Simulation summary

r2SCAN+rVV10 predicts that the (001) surface of AuIn5Te8 (P-42m) has a surface energy of 0.19 J/m2.
r²SCAN predicts that the (112) facet of cobalt nickel germanide (CoNiGe4) (No. 123) (treated as non-magnetic) has a surface energy of 1.11 J/m2.
r2SCAN+rVV10 gives the (001) facet of Sc3Te2Se (No. 139) a surface energy of 0.34 J/m2.
r2SCAN+rVV10 gives the (12-1) facet of Cs3AsTe3 (No. 14) a surface energy of 0.27 J/m2.
r2SCAN+rVV10 predicts that the (101) surface of (NO2)NbF6 (Cmmm) has a surface energy of 0.25 J/m2.
r²SCAN predicts that the (01-18) facet of TiWRe2 intermetallic (No. 166) has a surface energy of 3.42 J/m2.
r²SCAN predicts that the (010) facet of Rb3Au7 intermetallic (No. 65) has a surface energy of 0.48 J/m2.
LDA predicts that the (11-22) facet of Sc2WOs3 intermetallic (No. 194) has a surface energy of 2.83 J/m2.
r²SCAN predicts that the (11-20) facet of Bi2TeS2 (No. 160) has a surface energy of 0.37 J/m2.
r2SCAN+rVV10 gives the (110) facet of indium aluminum arsenide (InAl3As4) (No. 215) a surface energy of 0.90 J/m2.
r²SCAN predicts that the (110) facet of GdFeNi4 intermetallic (No. 65) has a surface energy of 1.98 J/m2.
r²SCAN gives the (102) surface of Cu2Be9SnTe12 (P-42m) a surface energy of 0.80 J/m2.
r²SCAN predicts that the (41-1) facet of magnesium titanium oxide (Mg2Ti3O8) (No. 1) has a surface energy of 1.32 J/m2.
r2SCAN+rVV10 gives the (211) facet of potassium sodium magnesium fluoride (KNaMg2F6) (No. 225) a surface energy of 0.98 J/m2.
r2SCAN+U predicts that the (102) facet of perovskite SnMnO3 (No. 62) has a surface energy of 1.32 J/m2.
r²SCAN predicts that the (110) surface of Ba2Ge (Fm-3m) has a surface energy of 0.45 J/m2.
r2SCAN+rVV10 gives the (001) facet of sodium aluminum bismuth antimonide (NaAlBiSb3) (No. 62) a surface energy of 0.49 J/m2.
r²SCAN predicts that the (010) facet of orthorhombic Ti3Bi4O12 (No. 41) has a surface energy of 0.85 J/m2.
r²SCAN predicts that the (0001) facet of lanthanum aluminum sulfide (La9Al5S21) (No. 146) has a surface energy of 0.75 J/m2.
r2SCAN+rVV10 predicts that the (010) surface of BaAg2S2 (Pnma) has a surface energy of 0.66 J/m2.
r²SCAN gives the (170) facet of Hf2TiPt3Zn3 intermetallic (No. 63) a surface energy of 1.80 J/m2.
r²SCAN predicts that the (01-11) facet of potassium yttrium silver oxide (KY2AgO4) (No. 164) has a surface energy of 0.87 J/m2.
r²SCAN predicts that the (210) facet of ullmannite-type IrSbSe has a surface energy of 1.43 J/m2.
r2SCAN+U predicts that the (10-14) surface of NiMnAl2O6 (R3) (remark: may be polar) has a surface energy of 1.90 J/m2.
r²SCAN gives the (010) facet of lithium nickel titanium oxide (Li2Ni5TiO8) (No. 71) a surface energy of 1.79 J/m2.
r2SCAN+rVV10 gives the (211) facet of PH4Br (No. 129) a surface energy of 0.28 J/m2.
r²SCAN predicts that the (112) facet of Cu8Ba3TlTe2Se6 (No. 123) has a surface energy of 0.31 J/m2.
r²SCAN gives the (031) surface of HfVMo (Imma) a surface energy of 2.82 J/m2.
GGA-PBEsol gives the (011) surface of Ca2TcC2 (Pnma) a surface energy of 0.99 J/m2.
r²SCAN predicts that the (001) facet of MnCoZn2 intermetallic (No. 139) has a surface energy of 1.81 J/m2.
r²SCAN gives the (0001) facet of Ga4HgP4Se (No. 160) (remark: may be polar) a surface energy of 0.77 J/m2.
r²SCAN predicts that the (011) facet of LiBO2 (No. 62) has a surface energy of 0.29 J/m2.